| compound | space group | case | theory | remark | result |
|---|---|---|---|---|---|
| Y2Au2Pb | P4_2/mnm, No. 136 | - | PBEsol | doubtful | DOS near EF (about ±0.4 eV) 0.463 states/eV per atom |
| Au6Cu | P4/mmm, No. 123 | neutral Au monovacancy (V_Au) (8-fold site), 28-site supercell | PBEsol | - | DOS near EF (about ±0.4 eV) 0.286 states/eV per atom |
| YPd8Ga4 | C2/m, No. 12 | - | HSE06 | - | DOS near EF (about ±0.4 eV) 0.326 states/eV per atom |
| HfZrNbN2 | R3m, No. 160 | B substitutional on N (B_N) (next to 3 Hf and 3 Zr), x_B = 25% | r²SCAN+SOC | - | DOS near EF (about ±0.4 eV) 0.434 states/eV per atom |
| Ge14Sb2Se19 | R3 | far pair | HSE06 | - | DOS near EF (about ±0.4 eV) 0.264 states/eV per atom |
| Co7Pd4Ni3 | P3m1, No. 156 | Pt substitutional on Pd (Pt_Pd) (site 4 of 4), x_Pt = 25% | HISS | - | DOS near EF (about ±0.4 eV) 0.273 states/eV per atom; spin polarization ratio near the Fermi energy -19.37 %; M_tot per cell 18.35 μB; largest atomic spin magnetic moment 2.386 μB |
| Cu2ZnAl2 | P2/c, No. 13 | Ga substitutional on Zn (Ga_Zn), site fraction 1/6 | optB86b-vdW | - | DOS near EF (about ±0.4 eV) 0.224 states/eV per atom |
| Ta2Ti5WMo4 | I4/mmm | - | PBEsol | - | DOS near EF (about ±0.4 eV) 1.354 states/eV per atom; G_Hill 47.26 GPa; Young's modulus E in the Hill approximation 130.9 GPa; highest zone-center phonon frequency of the computed cell 254.3 cm^-1; ν_VRH 0.386; polycrystalline longitudinal sound velocity 4.992 km/s |
| Hf4NbC2N3 | Cm, No. 8 | - | BEEF-vdW | - | DOS near EF (about ±0.4 eV) 0.285 states/eV per atom |
| Ni2AuGa | P4/mmm, No. 123 | Ge substitutional on Ga (Ge_Ga), site fraction 1/8 | HSE06 | doubtful: the average over energy may be far from the value at the Fermi level itself, and can even change the other way | DOS near EF (about ±0.4 eV) 0.191 states/eV per atom |
| YRu6P4 | P-6m2 | neutral P vacancy (6-fold site), 33-atom cell | PBEsol | doubtful: the average over energy may be far from the value at the Fermi level itself, and can even change the other way | DOS near EF (about ±0.4 eV) 0.606 states/eV per atom |
| Sr2PdZnAl6 | R-3, No. 148 | - | OFR2 | - | DOS near EF (about ±0.4 eV) 0.283 states/eV per atom |
| D022 NbPd3 | - | - | LDA | - | DOS near EF (about ±0.4 eV) 0.490 states/eV per atom |
| Ti3Mo2Co | P4/mmm, No. 123 | - | r²SCAN+rVV10 | - | DOS near EF (about ±0.4 eV) 1.018 states/eV per atom; spin polarization ratio near the Fermi energy 3.24 %; largest atomic spin magnetic moment 1.224 μB |
| CeNi2P2 | I4/mmm, No. 139 | neutral Ni-on-P antisite defect (Ni_P), 25-site supercell | HSEsol | doubtful: the average over energy may be far from the value at the Fermi level itself, and can even change the other way | DOS near EF (about ±0.4 eV) 0.403 states/eV per atom |
| Ag2GaGeTe4 | I-4 | Fe substituting for Ga, 1 in 4 | r2SCAN | - | DOS near EF (about ±0.4 eV) 0.275 states/eV per atom; spin polarization ratio near the Fermi energy -9.86 %; M_tot per cell 2.052 μB; largest atomic spin magnetic moment 3.198 μB |